Simulation summary

β-ZrSi (space group Cmcm) was studied in PBE, where its E_f equals -0.94 eV per atom. In experiments on ZrSi (orthorhombic), the formation enthalpy is -35.4 kcal/mol.

TiO2-II (space group Pbcn) was studied in r2SCAN, where its E_f equals -3.32 eV per atom. In experiments on TiO2 (phase not stated), the formation enthalpy is -944.7 kJ/mol, or -3.264 eV/atom (298 K).

Within PET-OMat-S+D3(BJ) (machine-learned potential), wurtzite MgSe (space group P63mc) is found to have an E_f of -1.23 eV per atom. In the lab, MgSe (phase not stated) shows a formation enthalpy of -65.2 kcal/mol (298 K).

Within PET-OMAD-S (machine-learned potential), trigonal Sn2GeSeTe2 (space group P3m1) is found to have an E_f of -0.27 eV per atom.

Within PET-OMat-S (machine-learned potential), rhombohedral VSiC2 (space group R3m) is found to have an E_f of 0.07 eV per atom.

Within LDA, Ti2NP (space group R-3m) (remark: doubtful: it includes the strain energy of another functional's geometry) is found to have an E_f of -1.63 eV per atom.

trigonal MgZn5O6 (space group P31m) was studied in PBE+D3(BJ) (remark: doubtful: it includes the strain energy of another functional's geometry), where its E_f equals -1.63 eV per atom.

cubic CdMn2S4 (space group Fd-3m) was studied in SevenNet-l3i5 (machine-learned potential) (remark: not the ground state), where its E_f equals -0.57 eV per atom.

Within PET-OMat-S (machine-learned potential), rhombohedral ordered GaTe0.5Se0.5 (space group R3m) (remark: doubtful: it includes the strain energy of another functional's geometry) is found to have an E_f of -0.44 eV per atom.

Within SevenNet-0 (machine-learned potential), LaCN2Cl (space group P21/m) is found to have an E_f of -1.34 eV per atom.

Within revTPSS, a 2D sheet of SnCrTe3 (remark: doubtful: it includes the strain energy of another functional's geometry) is found to have an E_f of -0.16 eV per atom.

A sheet of TaMoS4 (space group Pmmn) (1 layer) was studied in LDA (remark: doubtful: it includes the strain energy of another functional's geometry), where its E_f equals -1.10 eV per atom.